1. Ga7AlP8 in F-43m, no. 216, Ga-site Si, Wyckoff position 4a (0, 0, 0): r2SCAN with HSE06 band edges (+/0) defect level above the top of the valence band 2.23 eV, (+/0) defect level below the bottom of the conduction band 0.04 eV
2. cubic Ti2C, dilute Al dopant: r2SCAN (remark: it replaces Ti) enthalpy of solution at saturation 2.43 eV, ΔV -2.2 Å³ per solute atom
3. Ba4PtTi2O10 in Cmce, O vacancy, site 8f at 0 0.23 0.35: r2SCAN with HSE06 band edges (remark: further charges may be stable) zero-phonon line for hole capture in charge state +1 2.30 eV, relaxation energy for hole capture in charge state +1 1.41 eV, average phonon energy for hole capture in charge state +1 49 meV, lower bound on the HR factor for hole capture at charge +1 29.1, classical hole capture barrier (q = +1) 0.14 eV, emission peak energy for radiative hole capture in charge state +1 0.89 eV
4. K6Na3GaSb4 in P63/mmc, Ba on K's site, in the growth that favours it most: r2SCAN+rVV10 with HSE06 band edges (remark: further charges may be stable) ΔH_f (E_F = E_VBM + E_g/2) 0.42 eV
5. Pt2VS6 in P-1, no. 2: r2SCAN+rVV10 energy cost of exfoliation per unit area (ΔE_exf) 20.5 meV Å⁻², exfoliation energy 70 meV per atom, interlayer binding energy for an energetically more favourable stacking 21.0 meV Å⁻²
6. tetragonal rutile SnO2, defect pair of a Sn monovacancy and O-site F: PBE0 (remark: the host may rearrange around F_O–v_Sn(0); F_O–v_Sn can rearrange into a lower defect) (0/2−) defect level above the top of the valence band 2.34 eV
7. m-ZrO2, zirconium–oxygen divacancy: HSE06 (remark: the host may rearrange around v_O–v_Zr(0)) (0/2−) defect level above the top of the valence band 1.65 eV, (0/2−) defect level below the bottom of the conduction band 3.56 eV
8. ErMoO4Cl in C2/m, Mo on Er's site: r2SCAN with HSE06 band edges ZPL position for electron capture by a center of charge +1 1.97 eV, Franck–Condon shift for electron capture at charge +1 0.60 eV, mean phonon energy ħω for electron capture at q = +1 81 meV, lower-bound Huang-Rhys factor for capture of an electron by the defect with charge +1 7.4, classical electron capture barrier for charge state +1 0.79 eV, photoluminescence peak energy for radiative recombination of a conduction-band electron with the defect in charge state +1 1.37 eV
9. beta′-AgCd, neutral Ag monovacancy, in the silver-rich limit: r2SCAN formation energy 0.3 eV
10. ZnInGaO4 in R3m, B on Zn's site, in the growth that favours it most: r2SCAN with HSE06 band edges (remark: further charges may be stable) defect formation energy of the +1 charge state for E_F at the valence band edge -1.31 eV, defect formation energy of the 0 charge state for E_F at the valence band edge 1.67 eV
11. Ruddlesden–Popper Ba3Sn2O7, O-site N, at (x, y, z) = (0, 0.5, 0.1), Wyckoff 8g: r2SCAN with HSE06 band edges emission linewidth at 300 K for hole capture by the -1 charge state 0.56 eV
12. FeNF2 in C2/m, no. 12, (40-1)-oriented surface, outermost layer F, subsurface Fe: r2SCAN+U+rVV10 on-site magnetic moment μ of the outermost Fe atoms 3.42 μ_B